DFT results

According to optB88-vdW//rev-vdW-DF2, the surface reaction MoO2(NH3)Br(ads) → MoO2(NH2)Br(ads) + H(ads) on the Mo/N-terminated (001) plane of β-Mo2N (remark: this method puts whole depositions too far uphill) has a reaction energy for separately adsorbed reactants and products of -1.04 eV.
According to optB88-vdW//rev-vdW-DF2, the reaction COH* → OH* + C* on N/Ti-terminated TiN(100) (remark: not checked against measurements) has a reaction energy for separately adsorbed reactants and products of -0.78 eV.